* trigonal ordered PbSi₀.₂₅Ge₀.₇₅ [P3m1, no. 156]: PET-OMAD-S (machine-learned potential) stiffness matrix element C44 13.60 GPa, Poisson's ratio (Hill) 0.322, speed of sound (longitudinal, polycrystalline) 2.979 km/s, vt (polycrystal) 1.527 km/s, θD from the mean sound velocity 161.8 K
* monoclinic BaCa₃MgTe₅ [Cm, no. 8]: BEEF-vdW (remark: doubtful) me* 0.42 m₀
* orthorhombic Ba₄Au₂CuAgAs₄ [Imm2, no. 44]: PBEsol average volume per atom 26.0 Å³ per atom
* tetragonal lanthanum orthoantimonate [I4₁/a, no. 88]: rev-vdW-DF2 formation energy -2.52 eV atom⁻¹
* cubic Au₄Pb₄BiSb₃ [P4̄3m, no. 215]: AM05 (remark: doubtful) near-Fermi-level density of states (DOS, window half-width ≈ 0.4 eV) 0.329 states/eV per atom
* monoclinic MgOCl [C2/m, no. 12]: HSE06+D3 ρ 2.682 g/cc, average distance from each atom to its closest neighbor 2.015 angstrom, a-axis length 5.702 angstrom, length of lattice vector b 3.841 angstrom, unit-cell parameter c 8.662 angstrom, cell angle beta (conventional cell) 98.48 deg
* rhombohedral NiCoO₂ [R3̄m, no. 166], +1.2% equibiaxial strain in (0001): HSE06 lowest zone-center optical phonon frequency (negative if imaginary) 202.6 cm⁻¹
* Ru4Cu3NiP4 [P-43m]: r²SCAN average volume per atom 13.2 Å³ per atom